Simulation summary

## InAl5As3P3 [P3m1], -3% (0001) biaxial strain, out-of-plane dimension fixed
GFN1-xTB (tight binding) results
remark: without LO-TO splitting
highest Γ-point phonon frequency: 466 cm-1

## CuMoO4-III [P-1], -3% biaxial strain in the (010) plane
DFT (PBEsol) results
remark: not the ground state; doubtful; without LO-TO splitting
highest Γ-point phonon frequency: 851 cm-1

## Ti4C3N [Pm-3m]
BEEF-vdW results
remark: without LO-TO splitting
highest Γ-point phonon frequency: 591 cm-1

## B2 CoAl, shear strain of +4.5% between the [001] and [110] directions
AM05 results
remark: without LO-TO splitting
highest Γ-point phonon frequency: 380 cm-1

## CsNaCd2Sb2 [P-3m1]
r2SCAN meta-GGA results
remark: without LO-TO splitting
highest Γ-point phonon frequency: 166 cm-1

## Ti4InN2S [P-6m2]
DFT (PBEsol) results
remark: without LO-TO splitting
highest Γ-point phonon frequency: 593 cm-1

## TaCu3 [Fm-3m]
EAM (force field) results
remark: without LO-TO splitting
highest Γ-point phonon frequency: 237 cm-1

## CuSc4C2S [P-6m2]
DFT (PBEsol) results
remark: without LO-TO splitting
highest Γ-point phonon frequency: 540 cm-1

## SrMg2Cu [R3m]
DFT (PBEsol) results
remark: without LO-TO splitting
highest Γ-point phonon frequency: 276 cm-1

## C3Si4Ge7 [R3m]
PET-MAD-S 1.6 (machine-learned potential) results
remark: without LO-TO splitting
highest Γ-point phonon frequency: 690 cm-1

## BaPtZn [P63/mmc], [11-20] axis strained uniaxially by +1%
HSE06 hybrid DFT results
remark: without LO-TO splitting
highest Γ-point phonon frequency: 162 cm-1

## Ca3Bi2 [P-3m1]
DFT (PBEsol) results
remark: without LO-TO splitting
highest Γ-point phonon frequency: 173 cm-1

## Be4IrGa [F-43m]
r2SCAN meta-GGA results
remark: without LO-TO splitting
highest Γ-point phonon frequency: 805 cm-1

## Cu3TaS3Te [R3m], +1.12% shear strain between [0001] and [1-100]
DFT (PBEsol) results
remark: without LO-TO splitting
highest Γ-point phonon frequency: 411 cm-1

## Cu2ZnGeTe2Se2 [P1]
r2SCAN meta-GGA results
remark: without LO-TO splitting
highest Γ-point phonon frequency: 238 cm-1

## Cu2TeBr6 [R-3]
r2SCAN+D3(BJ) results
remark: without LO-TO splitting
highest Γ-point phonon frequency: 205 cm-1